Within DFT (LDA), Ti$_3$WZn$_2$ (space group P4/mmm) is found to have a near-Fermi-level density of states (DOS, window half-width ≈ 0.2 eV) of 0.835 states/eV per atom.
Within WC, TaRh$_2$Al$_3$ (space group P4mm) (remark: doubtful: the average over energy may be far from the value at the Fermi level itself, and can even change the other way) is found to have a near-Fermi-level density of states (DOS, window half-width ≈ 0.2 eV) of 0.489 states/eV per atom.
Ta$_2$MoSi$_2$ (space group P4/mbm) was studied in DFT (PBEsol), where its near-Fermi-level density of states (DOS, window half-width ≈ 0.2 eV) equals 0.574 states/eV per atom, its G$_{VRH}$ equals 129.0 GPa, its modulus of elasticity (Hill average) equals 326.2 GPa, its elastic constant C$_{11}$ equals 404.6 GPa, its elastic constant C$_{12}$ equals 149.9 GPa and its elastic constant C$_{13}$ equals 167.2 GPa.
Within r²SCAN+SOC, cubic SrFeO$_3$ (+4.5% uniaxial strain along [001]) is found to have a near-Fermi-level density of states (DOS, window half-width ≈ 0.2 eV) of 0.160 states/eV per atom, a largest atomic spin magnetic moment of 3.376 Bohr magnetons and a largest absolute orbital contribution to an atom's magnetic moment of 0.010 Bohr magnetons. In experiments on unstrained SrFeO3 (perovskite, Pm-3m), the ordered moment is 2.7 μB (for Fe, 77 K, helical spin structure).
Within DFT (LDA), Pd$_2$Si$_3$ (space group P6$_3$/mmc) (-1.2% uniaxial strain along [0001]) is found to have a near-Fermi-level density of states (DOS, window half-width ≈ 0.2 eV) of 0.267 states/eV per atom, a strain energy per atom of 1.543 meV atom⁻¹ and a uniaxial stress σ (positive in tension) of -2.779 GPa.
Within BLYP, FeCoSi$_2$ (space group P4/mmm) is found to have a near-Fermi-level density of states (DOS, window half-width ≈ 0.2 eV) of 0.499 states/eV per atom, an avg. Fermi velocity v$_F$ of 3.033 10⁵ m/s, a spin polarisation near the Fermi level of 58.59 % and a largest atomic spin magnetic moment of 0.573 Bohr magnetons.
Within WC, YTiAl4 (space group F-43m) is found to have a near-Fermi-level density of states (DOS, window half-width ≈ 0.2 eV) of 0.484 states/eV per atom.
Within vdW-DF3-opt1, WPd$_2$Ag (space group P4/mmm) is found to have a near-Fermi-level density of states (DOS, window half-width ≈ 0.2 eV) of 0.496 states/eV per atom and an avg. Fermi velocity v$_F$ of 5.874 10⁵ m/s.